Computed values

A C atom (bonded to 2 H, O and C; one of 4 alike) of intact adsorbed Si(OEt)4 on bare Mo(110) slab (at a coverage of 0.89/nm²) was studied in r2SCAN ΔSCF on r2SCAN+rVV10 geometries (remark: its lab check passed, but had no case like this; partly dissociated, with a bond stretched by over 18%), where its C 1s core-level binding energy relative to E_F (calibrated against one experimental peak) equals 286.45 eV.
NbGa3 (I4/mmm) (r2SCAN-relaxed structure) was studied in r2SCAN + SOC, where its Fermi velocity averaged over the Fermi surface equals 4.79 ×10⁵ m/s.
the gas-phase ion-pair formation e⁻ + SiPhCl3 → SiPhCl2⁺ + Cl⁻ + e⁻ was studied in PBE0-D3(BJ)//ωB97X-D3(BJ) (remark: not checked against measurements), where its thermodynamic threshold (T = 0 K) equals 7.94 eV.
the gas-phase dissociative electron attachment e⁻ + Te(SiMe3)F → TeF⁻ + SiMe3 was studied in r2SCAN-D4//ωB97X-D3(BJ) (remark: not checked against measurements), where its thermodynamic threshold (T = 0 K) equals 0.65 eV.